Computed values

hybrid DFT (HSE06) gives Al$_{Hf}$-V$_{O}$ in monoclinic hafnium oxide in P2$_1$/c (charge +2, spin 1/2, on the O site with 3 Hf at a mean 2.08 Å, about C1 symmetry, nucleus: Hf with 7 O at 2.03 to 2.25 Å, 4.69 Å from the atom with the most spin) (remark: the isotropic part lacks core polarization) a Hf-177 isotropic HFCC of 3.28 MHz and an axial part (A∥ − A$_{iso}$)/2 of the ¹⁷⁷Hf hyperfine tensor of 0.99 MHz.